Rb2NaInSb2 in Ibam by GGA-PBE => theoretical minimum vertical gap between the valence and conduction bands 0.72 eV
Ca2BiVO6 in Cmc21 by HSE => theoretical minimum vertical gap between the valence and conduction bands 4.13 eV